Simulation summary

When NbNi₇ in P6̄m2, no. 187 is calculated with DFT-HSE06, the C33 is 390.2 GPa, the C44 is 60.84 GPa, the VRH Poisson's ratio is 0.336, the isotropic aggregate VP is 5.911 km/s, the vt (polycrystal) is 2.940 km/s and the Debye temperature (elastic) is 439.0 K.
When Ca₂IrPtO₆ in P3̄m1, no. 164 (same cell size and shape as Ba₂IrPtO₆) is calculated with DFT-PBEsol, the calculated E_gap is 0.00 eV.
We ran DFT-PBEsol on TaTiCo4Al2 in P4/mmm and found that its average DOS within approximately ±0.2 eV of the Fermi level is 0.564 states/eV per atom, its spin polarization around the Fermi energy is 44.95 %, its maximum site-projected spin moment is 0.769 μ_B and its orbital magnetic moment of the most magnetic element is 0.029 μ_B.
When ordered Sn₀.₅₆₂₅Si₀.₄₃₇₅ in P3m1, no. 156 is calculated with DFT-HSE06, the calculated E_gap is 0.00 eV.
We ran SevenNet-0 (machine-learned potential) on HfFe₆Ir in P4/mmm, no. 123 (remark: doubtful: it relaxed to a cell whose proportions differ from the given one's by over 8%) and found that its average volume per atom is 13.0 Å³/atom.
When LiSeAsS in Cm, no. 8 (ε_biax = -0.5% in the (100) plane) is calculated with SCAN, the calculated E_gap is 0.71 eV.
When TaWHf₂C₄ in C2/m, no. 12 is calculated with PET-OMat-S (machine-learned potential), the bulk elastic modulus is 284 GPa.
We ran DFT-r2SCAN on Y4AsSb2Se in P2/m and found that its average DOS within approximately ±0.2 eV of the Fermi level is 0.235 states/eV per atom, its Voigt–Reuss–Hill shear modulus is 47.15 GPa, its polycrystalline Young's modulus (Hill) is 116.1 GPa, its VRH Poisson's ratio is 0.231, its isotropic aggregate VP is 4.831 km/s and its vt (polycrystal) is 2.856 km/s.
We ran r2SCAN+D3(BJ) on P₄S₉ in P2₁/c, no. 14 (uniaxial ε_[100] = +2%, ε⊥ = 0) and found that its mean nearest-neighbor separation is 2.016 Å, its distance from sulfur to the closest atom in its first coordination shell is 1.912 Å and its maximum first-shell bond length around sulfur is 2.117 Å.
We ran PET-OMat-S+D3(BJ) (machine-learned potential) on As₄S₂TeSeCl₄ in Cm, no. 8 (remark: doubtful: it relaxed to a cell whose proportions differ from the given one's by over 8%) and found that its Voigt–Reuss–Hill shear modulus is 14.25 GPa, its polycrystalline Young's modulus (Hill) is 36.21 GPa and its VRH Poisson's ratio is 0.270.
When CrCu2ZnN in P4/mmm is calculated with SevenNet-0 (machine-learned potential), the Voigt–Reuss–Hill shear modulus is 29.73 GPa, the polycrystalline Young's modulus (Hill) is 83.60 GPa, the C11 is 213.2 GPa, the C12 is 105.8 GPa, the C13 is 109.6 GPa and the C33 is 268.9 GPa.
We ran rVV10 on Zr2Br5Cl in Amm2 and found that its lowest ω_opt(Γ) (< 0 if imaginary) is 53.08 cm⁻¹.
When Mg₂Ga₂S₅ in P3̄m1, no. 164 (ε_biax = -1% in the (0001) plane) is calculated with HSE06+D3, the calculated E_gap is 2.56 eV.
We ran SevenNet-0 (machine-learned potential) on ZrPdAgTl in F-43m and found that its lowest ω_opt(Γ) (< 0 if imaginary) is 75.97 cm⁻¹.
We ran DFT-PBEsol on LaZr₂Ir₂ in I4/mmm, no. 139 and found that its average DOS within approximately ±0.2 eV of the Fermi level is 0.736 states/eV per atom.
We ran DFT-r2SCAN on FeRh₄ZnCd₂ in P4/mmm, no. 123 (remark: not the ground state; without LO-TO splitting) and found that its ω_max(Γ) is 235 cm⁻¹.
When ordered HgSn₀.₅Si₀.₅P₂ in I4̄, no. 82 is calculated with PET-OMAD-S+D3(BJ) (machine-learned potential), the Voigt–Reuss–Hill shear modulus is 31.70 GPa, the polycrystalline Young's modulus (Hill) is 84.03 GPa, the C11 is 109.1 GPa, the C12 is 66.45 GPa, the C13 is 67.03 GPa and the C33 is 103.0 GPa.
When C₆H₂Br₂N₂O in P2₁2₁2₁, no. 19 (under an applied pressure of 1 GPa) is calculated with r2SCAN+rVV10 (remark: doubtful), the hole effective mass (harmonic mean over directions) is 5.462 mₑ.
We ran WC on CoRh₃As₄S₄ in R3, no. 146 (remark: doubtful: it includes the strain energy of another functional's geometry) and found that its formation energy is -0.64 eV per atom.
We ran MGGAC on C₅H₈N₄O₄ in Cc, no. 9 (under an applied pressure of 2 GPa) and found that its hole effective mass (harmonic mean over directions) is 3.042 mₑ.
We ran DFT-PBEsol on B2 AlFe and found that its mass density is 5.967 g cm⁻³, its mean nearest-neighbor separation is 2.465 Å, its a-axis lattice constant is 2.846 Å and its average distance from the Al site to its 12 nearest neighbors is 2.592 Å. Experiment gives it a density of 5.6 g/cm³ and a = 2.903 Å (CsCl type).
We ran DFT-r2SCAN on In₂AlSb₂As in Cm, no. 8 and found that its formation energy is -0.31 eV per atom.
We ran MACE-MPA-0 (machine-learned potential) on ordered Sn₀.₅Ge₀.₅S₂ in P4̄2c, no. 112 (remark: without LO-TO splitting) and found that its ω_max(Γ) is 359 cm⁻¹.
We ran PET-OMat-S (machine-learned potential) on Mg₂ScWO₆ in R3, no. 146 (R3 ordered phase, 12% dissimilar pairs) and found that its average volume per atom is 12.3 Å³/atom.
When TiRuPtCu in Pmmm, no. 47 (under an applied pressure of 6 GPa) is calculated with DFT-r2SCAN, the a-axis lattice constant is 3.470 Å, the unit-cell edge length b is 3.844 Å, the cell length c is 4.032 Å, the mass density is 12.59 g cm⁻³, the mean nearest-neighbor separation is 2.589 Å and the average distance from the Ru site to its 12 nearest neighbors is 2.678 Å.
We ran MACE-MPA-0 (machine-learned potential) on Pb2ScNbO6 in C2/m and found that its bulk elastic modulus is 152 GPa.
We ran MACE-MPA-0 (machine-learned potential) on Sb8SeS5 in C2/m (remark: doubtful: it includes the strain energy of another functional's geometry) and found that its formation energy is -0.13 eV per atom.
We ran DFT-r2SCAN on Sc₄In₃N₇ in I4/mmm, no. 139 (under an applied pressure of 3 GPa) and found that its a-axis lattice constant is 3.220 Å, its cell length c is 31.97 Å, its mass density is 6.236 g cm⁻³, its mean nearest-neighbor separation is 2.233 Å, its distance from indium to the closest atom in its first coordination shell is 2.277 Å and its maximum first-shell bond length around indium is 2.342 Å.
We ran DFT-PBEsol on K₂RbAsF₆ in Fm3̄m, no. 225 and found that its average volume per atom is 19.8 Å³/atom.
We ran sX-LDA on wurtzite HgSe and found that its calculated E_gap is 0.00 eV. Measurements on HgSe (F-43m) find a band gap of 0.0 eV (zero-gap material).
We ran SevenNet-l3i5 (machine-learned potential) on CsPbGeO₃F in P6̄m2, no. 187 and found that its average volume per atom is 22.0 Å³/atom.
We ran DFT-r2SCAN on Rb3TlNa2Li2Te4 in Fmm2 (remark: doubtful) and found that its me* is 0.56 mₑ.